First-principles data

crystal, symmetry, system, method, remark, result
AlOs, Pm-3m, "unsupported (111) film with a thickness of 3.03 nm, made, 35 atomic planes, both outermost planes Al, [10-1] transport at 300 K", PBEsol on rescaled r2SCAN geometries, not checked against measurements, ballistic conductance per unit width at E − E_F = -0.2 eV 36.7 G₀/nm; ballistic conductance per unit width at E − E_F = -0.1 eV 36.8 G₀/nm; ballistic conductance per unit width at E − E_F = +0.1 eV 31.2 G₀/nm; ballistic conductance per unit width at E − E_F = +0.2 eV 30.3 G₀/nm
Al2Au, Fm-3m, "unsupported (110) film with a thickness of 1.06 nm, made, number of atomic layers: 5, T: 300 K, transport axis: [001]", DFT (r2SCAN), not checked against measurements, ballistic conductance per unit width at E − E_F = -0.2 eV 9.99 G₀/nm; ballistic conductance per unit width at E − E_F = -0.1 eV 9.51 G₀/nm; ballistic conductance per unit width at E − E_F = +0.1 eV 8.28 G₀/nm; ballistic conductance per unit width at E − E_F = +0.2 eV 7.77 G₀/nm
Ru2Al3, I4/mmm, "free-standing 0.44 nm thick (110) film, 2 atomic layers, 300 K, current along [1-1-1]", PBEsol on rescaled r2SCAN geometries, not checked against measurements; functionals differ widely on its moments, ballistic conductance per unit width at E − E_F = -0.2 eV 5.11 G₀/nm; ballistic conductance per unit width at E − E_F = -0.1 eV 4.44 G₀/nm; ballistic conductance per unit width at E − E_F = +0.1 eV 3.49 G₀/nm; ballistic conductance per unit width at E − E_F = +0.2 eV 3.45 G₀/nm
Ni2Si, Pnma, "unsupported (001) film with a thickness of 1.75 nm, made, [100] transport at 300 K, 30 atomic layers, two Ni-terminated surfaces with an as-cut outer Ni–Si interlayer distance of 0.64 Å", DFT (r2SCAN), not checked against measurements, width-normalized ballistic conductance 10.5 G₀/nm; area-specific ballistic conductance G_bal/A 0.464 ×10¹⁵ S/m²; ratio of ballistic conductance per cross-sectional area to that of the bulk 0.682; (σ/τ)/(σ/τ)_bulk at equal constant τ 0.518
AlRu, Pm-3m, "unsupported (111) film with a thickness of 1.12 nm, made, 13 atomic layers thick, Al-terminated top and bottom, top side covered with 6.5 ordered O adatoms per nm², current in the [1-21] direction at 300 K", PBEsol on rescaled r2SCAN geometries, not checked against measurements, ballistic conductance per unit width at E − E_F = -0.2 eV 9.71 G₀/nm; ballistic conductance per unit width at E − E_F = -0.1 eV 8.88 G₀/nm; ballistic conductance per unit width at E − E_F = +0.1 eV 6.59 G₀/nm; ballistic conductance per unit width at E − E_F = +0.2 eV 6.25 G₀/nm
IrAl3, P63/mmc, "unsupported (11-20) film with a thickness of 1.49 nm, made, number of atomic layers: 7, T: 300 K, transport axis: [0001]", PBEsol on rescaled r2SCAN geometries, not checked against measurements, width-normalized ballistic conductance 4.23 G₀/nm; area-specific ballistic conductance G_bal/A 0.219 ×10¹⁵ S/m²; ratio of ballistic conductance per cross-sectional area to that of the bulk 0.559; (σ/τ)/(σ/τ)_bulk at equal constant τ 0.491
Ni, Fm-3m, "unsupported (100) film with a thickness of 0.52 nm, made, number of atomic layers: 3, T: 300 K, transport axis: [011]", r2SCAN on rescaled PBEsol geometries, not checked against measurements, ballistic conductance per unit width at E − E_F = -0.2 eV 12.5 G₀/nm; ballistic conductance per unit width at E − E_F = -0.1 eV 12.4 G₀/nm; ballistic conductance per unit width at E − E_F = +0.1 eV 11.3 G₀/nm; ballistic conductance per unit width at E − E_F = +0.2 eV 11.1 G₀/nm
Cu, Fm-3m, "unsupported (110) film with a thickness of 1.14 nm, made, 9-atomic-layer slab, ordered H adsorption on the top side at a coverage of 5.5 × 10¹⁴ atoms/cm², conduction along [1-10] at 300 K", PBEsol on rescaled r2SCAN geometries, not checked against measurements, ballistic conductance per unit width at E − E_F = -0.2 eV 9.73 G₀/nm; ballistic conductance per unit width at E − E_F = -0.1 eV 11.1 G₀/nm; ballistic conductance per unit width at E − E_F = +0.1 eV 10.5 G₀/nm; ballistic conductance per unit width at E − E_F = +0.2 eV 10.3 G₀/nm
Re, P63/mmc, "unsupported (0001) film with a thickness of 2.9 nm, made, number of atomic layers: 13, T: 300 K, transport axis: [11-20]", PBEsol on rescaled r2SCAN geometries, not checked against measurements; a lower magnetic state may have been missed, ballistic conductance per unit width at E − E_F = -0.2 eV 47.7 G₀/nm; ballistic conductance per unit width at E − E_F = -0.1 eV 44.7 G₀/nm; ballistic conductance per unit width at E − E_F = +0.1 eV 39.8 G₀/nm; ballistic conductance per unit width at E − E_F = +0.2 eV 38.9 G₀/nm
TaN, Fm-3m, "unsupported (100) film with a thickness of 1.32 nm, made, number of atomic layers: 6, T: 300 K, transport axis: [001]", PBEsol on rescaled r2SCAN geometries, not checked against measurements, ballistic conductance per unit width at E − E_F = -0.2 eV 18.0 G₀/nm; ballistic conductance per unit width at E − E_F = -0.1 eV 17.0 G₀/nm; ballistic conductance per unit width at E − E_F = +0.1 eV 16.9 G₀/nm; ballistic conductance per unit width at E − E_F = +0.2 eV 16.8 G₀/nm
Pt2Si, I4/mmm, "free-standing 1.43 nm thick (112) film, 7 atomic layers, 300 K, current along [1-10]", PBEsol on rescaled r2SCAN geometries, not checked against measurements, width-normalized ballistic conductance 7.44 G₀/nm; area-specific ballistic conductance G_bal/A 0.406 ×10¹⁵ S/m²; ratio of ballistic conductance per cross-sectional area to that of the bulk 0.750; (σ/τ)/(σ/τ)_bulk at equal constant τ 0.467
AlPt, P213, "unsupported (100) film with a thickness of 1.22 nm, made, 10-atomic-layer slab, both sides Al/Pt-terminated and cleaved 0.92 Å above the next Al/Pt plane, top side covered by an ordered O overlayer (4.2 atoms nm⁻²), at 300 K, current parallel to the less conductive in-plane <100> axis", PBEsol + non-self-consistent spin-orbit coupling on rescaled r2SCAN geometries, not checked against measurements, ballistic conductance per unit width at E − E_F = -0.2 eV 4.22 G₀/nm; ballistic conductance per unit width at E − E_F = -0.1 eV 3.93 G₀/nm; ballistic conductance per unit width at E − E_F = +0.1 eV 2.81 G₀/nm; ballistic conductance per unit width at E − E_F = +0.2 eV 2.96 G₀/nm